First-principles data

## hydroxylated monoclinic HfO2(001), with 7.6 bridging OH per nm², then modified (added HF: 0.9 per nm²), recoil ejection of HfF from the surface, 18.02 eV kick of the HfF group as a whole away from the surface along its normal, attached through 6 Hf-O bonds, Hf 1.90 Å below the topmost atom, 1.06 nm² cell at 0 K, one trajectory, fragment = kicked atoms with any co-departing ligands, minus dropped ones
r2SCAN molecular dynamics results
remark: may be off, as the trajectory didn't conserve energy well
kinetic energy of the departing fragment along the normal (at 115.82 fs): 4.64 eV
kinetic energy of the departing fragment along the normal (at 140.09 fs): 4.67 eV
kinetic energy of the departing fragment along the normal (at 163.88 fs): 4.00 eV
kinetic energy of the departing fragment along the normal (at 188.2 fs): 4.01 eV
kinetic energy of the departing fragment along the normal (at 215.06 fs): 3.34 eV
kinetic energy of the departing fragment along the normal (at 243.98 fs): 2.76 eV